Simulation summary

Within DD-RSH-CAM, a P interstitial in Cu2O (space group Pn-3m, #224) (remark: this charge state isn't settled) is found to have a shortest P–Cu separation, defect charge +2 of 2.30 angstrom.